{"compound": "MoNb5C3B3", "space_group": "No. 156", "method": "PET-MAD-S 1.6 (machine-learned potential)", "lowest optical phonon at the zone centre (negative if imaginary) [cm⁻¹]": 83.57}
{"compound": "AgTi2", "space_group": "No. 139", "method": "DFT-r2SCAN", "lowest optical phonon at the zone centre (negative if imaginary) [cm⁻¹]": 127.8}
{"compound": "SrSnO3", "space_group": "Pm-3m", "system": "at 20 GPa", "method": "rigid-ion Morse (force field)", "lowest optical phonon at the zone centre (negative if imaginary) [cm⁻¹]": 148.6}
{"compound": "hexagonal close-packed K", "method": "PET-OMAD-S (machine-learned potential)", "lowest optical phonon at the zone centre (negative if imaginary) [cm⁻¹]": 30.78}